First-principles data

## Ca4HfTa3N8 (space group No. 166)
DFT (r2SCAN) results
plasma frequency: 4.63 eV
rms Fermi velocity: 6.21 ×10⁵ m/s
resistivity times mean free path: 15.0 ×10⁻¹⁶ Ω m²
lowest plasma frequency: 3.64 eV
highest plasma frequency: 5.05 eV
resistivity times mean free path along best axis: 12.8 ×10⁻¹⁶ Ω m²